First-principles data

Li2AuSn2 [I41/amd] was studied in r2SCAN meta-GGA, where its magnetic moment per atom equals 0.0 Bohr magnetons per atom.
Within r2SCAN+rVV10, Sc2Ni2SnTe [#115] is found to have a shear modulus μ of 72 GPa and a modulus of elasticity of 177 GPa.